Computed values

We ran r²SCAN on a Zn atom (neighbours O at 2.02, 2.07, 2.12, 2.12 and 2.15 Å; nearest metal Zn at 3.02 Å; 4.41 Å from the defect) at interstitial H (charge 0; as H on metal; nearest metals Zn at 1.6 Å, Ga at 2.5 Å, Zn at 2.8 Å, Ga at 3.0 Å and In at 3.2 Å) in amorphous In-Ga-Zn oxide (In:Ga:Zn = 1:3:2) (remark: a learned potential made the glass; the structure isn't a minimum in HSE06; this form is never the stable one in HSE06) and found that its local s spin magnetization inside the PAW sphere is -0.001 electrons, its p-orbital spin population in the atom's PAW sphere is 0.000 electrons and its d-projected spin population within the atomic PAW sphere is 0.003 electrons.
When an In atom (neighbours O at 2.08, 2.12, 2.18, 2.19 and 2.24 Å; nearest metal Zn at 3.24 Å; 4.14 Å from the defect) at an O vacancy (charge +1; the missing O was bonded to 2 In, 1 Ga and 1 Zn; nearest metals In at 1.8 Å, In at 2.1 Å, Ga at 2.1 Å, Zn at 2.7 Å and In at 3.1 Å) in amorphous InGaZnO4 is calculated with HSE06 on r²SCAN geometries (remark: a learned potential made the glass), the local s spin magnetization inside the PAW sphere is 0.003 electrons, the p-orbital spin population in the atom's PAW sphere is 0.000 electrons and the d-projected spin population within the atomic PAW sphere is 0.000 electrons.